{"compound": "In3AlAs2Sb2", "space_group": "Pmm2", "method": "r2SCAN", "lowest optical phonon frequency at Γ (imaginary shown as negative) [cm-1]": 39.25}
{"compound": "WV3O8", "space_group": "Cmmm", "method": "PET-OMat-S (machine-learned potential)", "lowest optical phonon frequency at Γ (imaginary shown as negative) [cm-1]": -741.5}
{"compound": "Sc3IrO", "space_group": "R-3c", "method": "SevenNet-0 (machine-learned potential)", "lowest optical phonon frequency at Γ (imaginary shown as negative) [cm-1]": 12.76}
{"compound": "LiHf2Cl6", "space_group": "P-31m", "method": "LDA", "lowest optical phonon frequency at Γ (imaginary shown as negative) [cm-1]": -87.73}
{"compound": "SrCd4Ge3", "space_group": "P4/mmm", "method": "MACE-MPA-0 (machine-learned potential)", "lowest optical phonon frequency at Γ (imaginary shown as negative) [cm-1]": 25.65}
{"compound": "α-B2O3", "system": "initial structure: P3121", "method": "PBEsol", "lowest optical phonon frequency at Γ (imaginary shown as negative) [cm-1]": 112.2, "direction-averaged optical dielectric constant": 2.894, "direction-averaged n(0)": 1.701, "birefringence Δn (n_e − n_o)": -0.018, "expt.": "refractive index 1.648 (hexagonal, at 589 nm, only one index listed), size of the birefringence 0.033 (hexagonal)"}
{"compound": "La2PdNiBi2", "space_group": "P-6m2", "method": "HSE06", "lowest optical phonon frequency at Γ (imaginary shown as negative) [cm-1]": -48.86}
{"compound": "Si", "space_group": "Ia-3", "method": "PET-MAD-S 1.6 (machine-learned potential)", "lowest optical phonon frequency at Γ (imaginary shown as negative) [cm-1]": 174.1}
{"compound": "Y3Zn2Ga", "space_group": "P-3m1", "method": "HSEsol", "lowest optical phonon frequency at Γ (imaginary shown as negative) [cm-1]": 89.26}
{"compound": "CaAg6Ga2", "space_group": "P4/mmm", "method": "PBEsol", "lowest optical phonon frequency at Γ (imaginary shown as negative) [cm-1]": 67.41}
{"compound": "ZnSnSeTe", "space_group": "Amm2", "method": "rVV10", "lowest optical phonon frequency at Γ (imaginary shown as negative) [cm-1]": -89.95}
{"compound": "Fe2NiB3", "space_group": "R32", "method": "PET-OMat-S (machine-learned potential)", "lowest optical phonon frequency at Γ (imaginary shown as negative) [cm-1]": 209.3}